First-principles data

Formula; Space group; Method; Absorptive part of the interband relative permittivity at 0.5 eV; Absorptive part of the interband relative permittivity at 0.75 eV; Absorptive part of the interband relative permittivity at 1 eV; Absorptive part of the interband relative permittivity at 1.25 eV; Absorptive part of the interband relative permittivity at 1.5 eV; Absorptive part of the interband relative permittivity at 2 eV
dicalcium nitride; P-3m1; r²SCAN+rVV10; 0.00; 0.00; 0.00; 0.00; 0.02; 1.6